DFT results

monoclinic Cr2Ru5 (space group C2/c) by r²SCAN => atomic volume 13.3 Å3/atom